| crystal | symmetry | case | theory | remark | average volume per atom [Å3/atom] |
|---|---|---|---|---|---|
| AgAuZnLa | R3m, No. 160 | - | r2SCAN | - | 22 |
| YLa3O | Pm-3m, No. 221 | 0.5 GPa | SCAN+rVV10 | - | 27 |
| AuF3 | P6322 | - | MS1 | - | 15 |
| ZrMgF6 | C2/m, No. 12 | - | SevenNet-0 (machine-learned potential) | doubtful | 17 |
| Y5Ge2O12 | C2/m, No. 12 | - | PBEsol | - | 13 |
| Ba2HFI2 | P-4m2, No. 115 | [110] axis strained uniaxially by -0.8% | LDA | - | 26 |
| La2SrSe2F4 | I4/mmm, No. 139 | - | r2SCAN | - | 19 |
| CuV2 | Fmmm, No. 69 | - | PET-MAD-S 1.6 (machine-learned potential) | - | 13 |
| TaLuSe4 | P2/c, No. 13 | [010] axis strained uniaxially by -1% | PBEsol | - | 24 |
| YBa3 | P4/mmm, No. 123 | - | PBEsol | - | 49 |
| SnAl2ZnN4 | Pm, No. 6 | - | LDA | - | 12 |
| Mo4TeSSe6 | Cm, No. 8 | - | BEEF-vdW | - | 22 |
| Li2CdThTe4 | P2/m | - | r2SCAN | - | 29 |
| Bi4PbSnCd2 | I-4, No. 82 | - | LDA | - | 37 |
| LiTcCl6 | C2/m | - | r2SCAN+rVV10 | - | 22 |
| ZrMg2O4 | Pbam, No. 55 | - | SOGGA | - | 11 |